DFT results

compound & symmetry & method & computed maximum gap around the Fermi energy [eV] & computed HOMO-LUMO gap [eV] \\
\hline
Al$_{2}$Se$_{2}$Te & I4$_{1}$md & HSE12 & 3.611 & 3.611 \\